Calculated properties

Formula, Space group, Case, Theory, Remark, Result
Sb3O4Cl, "P2/c, monoclinic", "neutral Cl vacancy defect, 32-atom cell", LDA, -, calculated widest band gap in the vicinity of the Fermi level 1.751 eV; calculated E_LUMO − E_HOMO 0.215 eV
Hf8C3N4, "C2/m, monoclinic", "substitutional Ge impurity at the C site (site 1 of 2), 1 in 6", rev-vdW-DF2, -, N(E) within ~0.4 eV of E_F 0.260 states/eV per atom
Co3Si, "P63/mmc, hexagonal", "substitutional Ru impurity at the Co site, 1 in 18", r2SCAN, -, N(E) within ~0.4 eV of E_F 1.075 states/eV per atom
HoMn2Si2, "I4/mmm, tetragonal", "(100) facet, 3.8 Å film", PBEsol, -, N(E) within ~0.2 eV of E_F 1.461 states/eV per atom; spin polarisation of the electronic states near the Fermi level -56.91 %; largest local spin magnetic moment μ_spin 3.545 Bohr magnetons
Ti3AlO, "Cmcm, orthorhombic", "(110) facet, 11.6 Å film", SevenNet-l3i5 (machine-learned potential), -, surface energy 1.4 J m⁻²
Ni3In4, "C2/m, monoclinic", -, HSE06, doubtful: it includes the strain energy of another functional's geometry, formation energy -0.2 eV per atom
MnFeGe, "Pmmn, orthorhombic", "(010) facet, 5.7 Å film", r2SCAN, -, work function Φ 4.5 eV
Au2AgIn2Sn, "P-4m2, tetragonal", "substitutional Li impurity at the Au site, 1 in 8", r2SCAN, -, substitutional energy 0.4 eV
Sc2V2Ge2N, "I4/mmm, tetragonal", -, HSE06, doubtful: the cell's symmetry or starting geometry may have kept it from a lower structure, N(E) within ~0.4 eV of E_F 0.621 states/eV per atom
NbV2Mo, P4/mmm, "(110) surface, 8.7 Å film", r2SCAN, -, N(E) within ~0.2 eV of E_F 1.124 states/eV per atom
Ca3Ag2F8, "P2/m, monoclinic", "(100) facet, 13.3 Å film", PBEsol, -, electron affinity χ 3.7 eV
Al4TiGeO10, "Amm2, orthorhombic", "substitutional N impurity at the O site (next to 2 Al and 1 Ti), 1 in 30", HSE06, -, unit cell dimension a 9.561 Å; lattice constant b 3.584 Å; cell length c 9.342 Å; average distance from the dopant site to its 3 nearest neighbors 1.991 Å; relative change in mean atomic volume 0.460 %
Ru6CoAg, "P4/mmm, tetragonal", "substitutional Zn impurity at the Ag site, 1 in 4", r2SCAN, -, unit cell dimension a 3.765 Å; cell length c 7.570 Å; average distance from the dopant site to its 12 nearest neighbors 2.688 Å; relative change in mean atomic volume -0.619 %
La2YGaN, "P4/mmm, tetragonal", "neutral Y self-interstitial, 30-atom cell, from the pure elements", PBEsol, doubtful: the cell's symmetry or starting geometry may have kept it from a lower structure, formation enthalpy 3.2 eV
Fe3Co4Pt2Ni, "P4mm, tetragonal", "neutral Pt antisite on the Fe site (site 2 of 3), 40-atom cell", PBEsol, -, N(E) within ~0.4 eV of E_F 0.942 states/eV per atom; spin polarisation of the electronic states near the Fermi level -49.71 %; cell spin magnetic moment 63.67 Bohr magnetons; largest local spin magnetic moment μ_spin 2.781 Bohr magnetons
PtS2Cl2, "C2/m, monoclinic", "free-standing 2D crystal, 4 layers", r²SCAN+rVV10, -, electron affinity χ 6.2 eV
In2Ga2AlSb5, "I-4m2, tetragonal", "(100) facet, 6.7 Å film", HSE06, -, calculated E_gap 0.5 eV
Nb3Si2, "P4/mbm, tetragonal", -, GAM, -, N(E) within ~0.4 eV of E_F 0.604 states/eV per atom
MgZrPd2, "Fm-3m, cubic", "(110) facet, 9.2 Å film", mBEEF, doubtful, N(E) within ~0.2 eV of E_F 0.642 states/eV per atom
LuMn4Al8, "C2/m, monoclinic", "substitutional Ni impurity at the Al site (14-fold site), 1 in 16", r2SCAN, -, unit cell dimension a 9.963 Å; lattice constant b 8.630 Å; cell length c 4.854 Å; average distance from the dopant site to its 14 nearest neighbors 2.803 Å; relative change in mean atomic volume -1.076 %
Nb2VWC3, "R3m, rhombohedral", "(11-20) facet, 4.6 Å film", r2SCAN, -, N(E) within ~0.2 eV of E_F 0.695 states/eV per atom
RbK2Bi, P-6m2, "Ba substituting for K (next to 3 Bi and 6 K), 1 in 12", AM05, doubtful, cell spin magnetic moment 0.000 Bohr magnetons; largest local spin magnetic moment μ_spin 0.000 Bohr magnetons
D019 Ti3Sn, "P63/mmc, hexagonal", "substitutional Nb impurity at the Sn site, 1 in 6", r2SCAN, -, N(E) within ~0.4 eV of E_F 1.109 states/eV per atom
Ag4In5, C2/m, "Zn substituting for In (10-fold site), 1 in 15", HSE06, doubtful: it includes the strain energy of another functional's geometry, substitutional energy 0.1 eV